Simulation summary

formula & symmetry & case & method & remark & surface formation energy [J/m2] & observed \\
\hline
rhombohedral HgZrS3 & R-3c & (11-20)-oriented surface, 9.9-Å-thick slab & WC & doubtful: it includes the strain energy of another functional's geometry & 0.61 & - \\
layered perovskite Sr2VO4 & - & (0 0 1)-oriented surface, 18.8-Å-thick slab & SevenNet-0 (machine-learned potential) & - & 0.60 & - \\
orthorhombic Ag2O3 & Fdd2 & (0 1 0)-oriented surface, 6.4-Å-thick slab & MACE-MPA-0+D3(BJ) (machine-learned potential) & - & 1.07 & - \\
hexagonal IrCuAl2 & P6_3mc & (10-10)-oriented surface, 7.2-Å-thick slab & DFT-PBEsol & - & 2.02 & - \\
alpha-quartz SiO2 & P3_221 & (0001)-oriented surface, 5.5-Å-thick slab & TPSS & doubtful: it includes the strain energy of another functional's geometry & 2.35 & SiO2 (quartz, P3121): mean surface energy = 0.78 J/m² (powder) \\
rhombohedral ordered Sc0.75In0.25N & R-3m & (11-20)-oriented surface, 6.4-Å-thick slab & PET-MAD-S 1.6 (machine-learned potential) & - & 2.47 & - \\
alpha-MoSi2 & I4/mmm & (1 1 0)-oriented surface, 4.6-Å-thick slab & PET-OMat-S (machine-learned potential) & - & 1.98 & - \\
monoclinic GeSi2N4 & P2_1/m & (0 1 0)-oriented surface, 5.9-Å-thick slab & DFT (r2SCAN) & doubtful: it includes the strain energy of another functional's geometry & 2.64 & - \\
fluorite-type Al2Cu & Fm-3m & (110) surface, 8.2 Å film & DFT-PBE & - & 1.28 & - \\
tetragonal FeMn & P4/mmm & (1 0 1)-oriented surface, 7.9-Å-thick slab & DFT (LDA) & doubtful: it includes the strain energy of another functional's geometry & 3.38 & - \\
rhombohedral Ga2Se3 & R-3c & (10-11)-oriented surface, 8.0-Å-thick slab & PET-OMAD-S (machine-learned potential) & - & -0.07 & - \\
trigonal CrFeSb2 & P-3m1 & (10-10)-oriented surface, 10.2-Å-thick slab & DFT-PBEsol & - & 1.34 & - \\
trigonal ordered Sn0.25Si0.75C & P3m1 & (11-20)-oriented surface, 8.0-Å-thick slab & DFT-PBEsol & - & 2.21 & - \\
orthorhombic ordered NiGe0.5Si0.5 & Pmm2 & (1 1 0)-oriented surface, 4.6-Å-thick slab & SevenNet-l3i5 (machine-learned potential) & - & 0.71 & - \\
orthorhombic TiVSi4 & F222 & (1 1 0)-oriented surface, 8.1-Å-thick slab & SevenNet-0 (machine-learned potential) & - & 1.94 & - \\
monoclinic ordered Hf0.5Ti0.5O2 & C2/m & (0 0 1)-oriented surface, 12.9-Å-thick slab & DFT-PBEsol & - & 0.61 & - \\
α-Ti & P63/mmc & (0001) surface, 6.8 Å film & DFT-PBE & doubtful: it includes the strain energy of another functional's geometry & 2.03 & Ti (P63/mmc): mean surface energy = 1.7 J/m² \\
orthorhombic ZnSiN2 & - & (1 0 0)-oriented surface, 7.9-Å-thick slab & DFT (r2SCAN) & - & 2.12 & - \\
B2 CoAl & - & (1 1 0)-oriented surface, 8.0-Å-thick slab & DFT (LDA) & - & 2.57 & - \\
tetragonal SrLaCuO4 & I4mm & (1 0 0)-oriented surface, 9.5-Å-thick slab & vdW-DF-cx & doubtful: it includes the strain energy of another functional's geometry & 1.43 & - \\
monoclinic WTi5C6 & C2/m & (1 0 0)-oriented surface, 12.8-Å-thick slab & SevenNet-0 (machine-learned potential) & - & 1.93 & - \\
Ti2CN & P4/mmm & (110) surface, 6.4 Å film & optB88-vdW & doubtful: it includes the strain energy of another functional's geometry & 1.74 & - \\
cubic Li2PdGa & F-43m & (1 1 0)-oriented surface, 6.4-Å-thick slab & DFT-PBEsol & - & 1.07 & - \\
tetragonal ordered Ge0.5Si0.5O2 & P-42_1m & (1 0 0)-oriented surface, 8.7-Å-thick slab & DFT (LDA) & doubtful: it includes the strain energy of another functional's geometry & 1.60 & - \\